DFT results

## (100) ferroelectric orthorhombic ZrO2 surface, 7.9 Å thick layer
LDA results
remark: doubtful: it includes the strain energy of another functional's geometry
specific surface energy: 1.6 J/m^2
measured: ZrO2 (monoclinic, P21/c): mean surface energy = 3.4 J/m² (surface enthalpy, anhydrous surface, averaged over facets, calorimetry on nanoparticles)